Compound	Space group	Theory	Result	lab value
Cu3VSe4	#121	DFT-PBE	density 5.43 g/cm^3; cohesive energy 3.63 eV/atom; electronic density of states at the Fermi level N(EF) 0.17 per eV per atom	-
K2LiAlH6	#166	DFT-r2SCAN	density 1.62 g/cm^3; cohesive energy 2.46 eV/atom	density 1.571 g/cm³
Zn2NBr	#62	DFT-PBE	density 4.98 g/cm^3; signed distance to the hull of all other phases (positive above) -30 meV/atom; cohesive energy 2.59 eV/atom	-
LaGaO3	Imma	DFT-r2SCAN	density 7.23 g/cm^3; signed distance to the hull of all other phases (positive above) -15 meV/atom; cohesive energy 6.02 eV/atom	LaGaO3 (perovskite, Pnma): density 7.208 g/cm³ (from unit-cell volume)
ThRh2Zn2	#139	DFT-PBE	density 10.34 g/cm^3; signed distance to the hull of all other phases (positive above) 54 meV/atom; cohesive energy 4.54 eV/atom; electronic density of states at the Fermi level N(EF) 0.45 per eV per atom	-
LiEu3N2	#166	DFT-r2SCAN	density 6.06 g/cm^3; signed distance to the hull of all other phases (positive above) -1 meV/atom; cohesive energy 3.82 eV/atom; electronic density of states at the Fermi level N(EF) 0.93 per eV per atom	-
EuY2Te4	#166	DFT-PBE	density 5.47 g/cm^3; signed distance to the hull of all other phases (positive above) 50 meV/atom; cohesive energy 4.32 eV/atom	-
rock-salt VN	#225	DFT-PBE	density 6.18 g/cm^3; signed distance to the hull of all other phases (positive above) 196 meV/atom; cohesive energy 6.30 eV/atom; electronic density of states at the Fermi level N(EF) 0.87 per eV per atom	density 6.102 g/cm³ (NaCl type, X-ray density), cohesive energy 6.395 eV per atom (NaCl type)
MnFeF6	#15	r2SCAN+U	density 3.71 g/cm^3; signed distance to the hull of all other phases (positive above) 15 meV/atom	-
ordered MnSe0.5S0.5	#160	DFT-r2SCAN	density 3.99 g/cm^3; signed distance to the hull of all other phases (positive above) 8 meV/atom; cohesive energy 4.01 eV/atom	-
β-InCl	Cmcm	DFT-PBE	density 3.98 g/cm^3; cohesive energy 2.74 eV/atom	density 4.18 g/cm³ (red form); InCl (P213): cohesive energy 2.95 eV per atom
LiBO2	P41212	DFT-r2SCAN	density 2.85 g/cm^3; signed distance to the hull of all other phases (positive above) 18 meV/atom	LiBO2 (P21/c): density 2.18 g/cm³
Ba2Fe2O5	#12	r2SCAN+U	density 5.62 g/cm^3	-
CeIrSi	P213	DFT-PBE	density 9.48 g/cm^3; signed distance to the hull of all other phases (positive above) 59 meV/atom; cohesive energy 6.32 eV/atom; electronic density of states at the Fermi level N(EF) 1.85 per eV per atom	-
SrCdSb2	#12	r2SCAN+rVV10	density 6.25 g/cm^3; signed distance to the hull of all other phases (positive above) 2 meV/atom; cohesive energy 2.92 eV/atom; electronic density of states at the Fermi level N(EF) 0.05 per eV per atom	-
WTeSe	P63mc	r2SCAN+rVV10	density 9.40 g/cm^3; signed distance to the hull of all other phases (positive above) 44 meV/atom; cohesive energy 4.85 eV/atom	-
BiBO3	#160	r2SCAN+rVV10	density 7.44 g/cm^3; signed distance to the hull of all other phases (positive above) 46 meV/atom; cohesive energy 5.44 eV/atom	-
imiterite (Ag2HgS2)	#14	DFT-r2SCAN	density 7.69 g/cm^3; signed distance to the hull of all other phases (positive above) 12 meV/atom; cohesive energy 2.59 eV/atom	density 7.85 g/cm³ (imiterite)
SrB2O4	#5	r2SCAN+rVV10	density 3.41 g/cm^3; signed distance to the hull of all other phases (positive above) 32 meV/atom; cohesive energy 6.65 eV/atom	-
CsOH·2H2O	#107	DFT-r2SCAN	density 3.08 g/cm^3; signed distance to the hull of all other phases (positive above) 19 meV/atom; cohesive energy 3.53 eV/atom	-
ScCrF5	#12	DFT-PBEsol	density 3.00 g/cm^3	-
MnCoRh2	#225	DFT-r2SCAN	density 9.91 g/cm^3; cohesive energy 4.87 eV/atom; electronic density of states at the Fermi level N(EF) 0.882 per eV per atom	-
MnCrWO6	Pc	r2SCAN+U	density 6.75 g/cm^3; signed distance to the hull of all other phases (positive above) 23 meV/atom	-
PaNiPt2	#63	DFT-r2SCAN	density 16.70 g/cm^3; signed distance to the hull of all other phases (positive above) 32 meV/atom; cohesive energy 6.47 eV/atom; electronic density of states at the Fermi level N(EF) 0.47 per eV per atom	-
AgP2O6	Pmc21	DFT-r2SCAN	density 2.73 g/cm^3; cohesive energy 4.72 eV/atom	-
TbH2	#225	DFT-PBE	density 7.41 g/cm^3; signed distance to the hull of all other phases (positive above) -23 meV/atom; electronic density of states at the Fermi level N(EF) 0.23 per eV per atom	density 7.4 g/cm³ (fluorite)
NaBrF4	#140	r2SCAN+rVV10	density 3.59 g/cm^3; signed distance to the hull of all other phases (positive above) -82 meV/atom; cohesive energy 2.74 eV/atom	-
ThNiSn	#186	DFT-r2SCAN	density 9.94 g/cm^3; signed distance to the hull of all other phases (positive above) 103 meV/atom; cohesive energy 5.25 eV/atom; electronic density of states at the Fermi level N(EF) 0.10 per eV per atom	-
LaRhN	#123	DFT-r2SCAN	density 7.88 g/cm^3; signed distance to the hull of all other phases (positive above) 13 meV/atom; cohesive energy 5.72 eV/atom; electronic density of states at the Fermi level N(EF) 0.42 per eV per atom	-
UV2N2	R-3m	DFT-r2SCAN	density 10.30 g/cm^3; signed distance to the hull of all other phases (positive above) 168 meV/atom; cohesive energy 5.97 eV/atom; electronic density of states at the Fermi level N(EF) 0.81 per eV per atom	-
LiBaTaO4	#129	DFT-r2SCAN	density 6.89 g/cm^3; cohesive energy 6.28 eV/atom	-
(C4H8O2)(C2I4)	P-1	r2SCAN+D4	density 3.10 g/cm^3; signed distance to the hull of all other phases (positive above) 334 meV/atom	-